Calculated properties

PBEsol predicts that Sc4HfZrIn2 [I4/mmm] has a volume per atom of 22.1 Å3/atom.
r2SCAN predicts that the strontium mercury silicide SrHgSi [P63/mmc] (uniaxial strain ∥ [0001]: +1.6%) has an E(ε) − E(0) of 1.341 meV/atom.
GW (G₀W₀@r2SCAN) predicts that AlSiP [Cm] has a theoretical electronic band gap of 1.72 eV.
r2SCAN+SOC predicts that the La-Ag-Zn-In compound La2Ag4ZnIn3 [Amm2] (shear strain of +6.75% between the [100] and [010] directions) has a DOS within ~0.2 eV of EF of 0.610 states/eV per atom, an E(ε) − E(0) of 10.34 meV/atom and a τ_shear of 1.874 GPa.